Calculated properties

| crystal | system | method | remark | A_iso(⁵⁵Mn) [MHz] | uniaxial hyperfine parameter b of manganese-55 (defined by A∥ = a + 2b) [MHz] |
|---|---|---|---|---|---|
| GaN | Mn_{Ga}–P_{N} complex, charge 0, spin 2, about C3v symmetry, nucleus: Mn with 3 N at 1.99 Å and 1 P at 2.24 Å, part of the defect and with the most spin | DFT-HSE06 | transition-metal guests' couplings missed their lab check; the orbital term is left out, and may be large | -85.5 | -26.9 |